Simulation summary

* indium gallium zinc oxide (ZnInGaO₄) (R3m, No. 160), point defect Mn_Ga, ordered model, q = 0, 4 unpaired e⁻, orientational average: HSE06 (partly with r2SCAN force constants) + T-matrix and Boltzmann transport (remark: the same calculation in r2SCAN missed its lab check; leaves out scattering by the defect's spin or reorientation; the real, disordered material conducts heat much less well) lattice thermal conductivity at 300 K (1e17 defects/cm³) 24.6 W/(m K), lattice thermal conductivity at 300 K (1e18 defects/cm³) 24.6 W/(m K), lattice thermal conductivity at 300 K (1e19 defects/cm³) 24.6 W/(m K), lattice thermal conductivity at 300 K (1e20 defects/cm³) 24.0 W/(m K), lattice thermal conductivity at 300 K (1e21 defects/cm³) 20.7 W/(m K)